First-principles data

## bromellite (beryllia), interstitial Mo (Mo_i) diffusion, path: the lowest for long-range travel within one plane, charge +2
r²SCAN results
remark: the supercell may bias an open shell's anisotropy; not checked against measurements
slope of the migration barrier with tensile biaxial strain in the (001) plane: -73 meV/%
slope of the migration barrier with tensile strain under uniaxial stress along [100] (minimum over orientations): -80 meV/%
slope of the migration barrier with tensile strain under uniaxial stress along [100] (maximum over orientations): 39 meV/%

## zirconium orthosilicate in I41/amd, no. 141, interstitial Ta (Ta_i) diffusion, path: the lowest for long-range travel along one line, charge +2
GGA-PBEsol results
remark: the supercell may bias an open shell's anisotropy; not checked against measurements
slope of the migration barrier with tensile biaxial strain in the (001) plane: -110 meV/%
slope of the migration barrier with tensile strain under uniaxial stress along [100] (minimum over orientations): -57 meV/%
slope of the migration barrier with tensile strain under uniaxial stress along [100] (maximum over orientations): -47 meV/%

## hafnium orthosilicate in I41/amd, no. 141, interstitial vanadium diffusion, path: the lowest for long-range travel along one line, charge +2
GGA-PBEsol results
remark: the supercell may bias an open shell's anisotropy; not checked against measurements
slope of the migration barrier with tensile biaxial strain in the (001) plane: -107 meV/%
slope of the migration barrier with tensile strain under uniaxial stress along [100] (minimum over orientations): -56 meV/%
slope of the migration barrier with tensile strain under uniaxial stress along [100] (maximum over orientations): -45 meV/%

## wurtzite gallium(III) nitride in P63mc, no. 186, interstitial Mo (Mo_i) diffusion, path: the lowest for long-range travel within one plane, charge +3
DD-r2SCAN results
remark: a change of spin could lower the barrier; the supercell may bias an open shell's anisotropy; a doubtful electronic state; not checked against measurements
slope of the migration barrier with tensile biaxial strain in the (001) plane: -8 meV/%
slope of the migration barrier with tensile strain under uniaxial stress along [100] (minimum over orientations): -11 meV/%
slope of the migration barrier with tensile strain under uniaxial stress along [100] (maximum over orientations): 2 meV/%

## alpha-quartz GeO2 in P3121, Cu migration by the interstitial mechanism, path: the lowest for long-range travel along one line, charge +2
GGA-PBEsol results
remark: a rival form or path lies close; the supercell may bias an open shell's anisotropy; not checked against measurements
slope of the migration barrier with tensile biaxial strain in the (001) plane: -1 meV/%
slope of the migration barrier with tensile strain under uniaxial stress along [100] (minimum over orientations): -6 meV/%
slope of the migration barrier with tensile strain under uniaxial stress along [100] (maximum over orientations): 10 meV/%